First-principles data

With r2SCAN+rVV10, we obtain for the reaction MoOCl4 → MoOCl3* + Cl* at a full inhibitor layer of butanethiol (bound by BuSH → C4H9S* + ½ H2; 5.9 per nm²), less one molecule per cell, on bare Mo(110) (1.54 nm² cell) (remark: an unconfirmed saddle; the inhibitors move aside, over an unknown barrier) a transition-state Bader charge of the reacting Cl atom of -0.62 e.